{"compound": "CaF2", "space_group": "No. 225", "system": "Mo_Ca defect", "method": "HSE06", "remark": "this charge state isn't settled", "nearest-neighbour Mo–F distance, charge state +1 [Å]": 2.09, "Mo displacement from the ideal lattice site, charge state +1 [Å]": 0.00, "nearest-neighbour Mo–F distance, charge state 0 [Å]": 2.17, "Mo displacement from the ideal lattice site, charge state 0 [Å]": 0.00, "nearest-neighbour Mo–F distance, charge state -1 [Å]": 2.08, "Mo displacement from the ideal lattice site, charge state -1 [Å]": 1.05}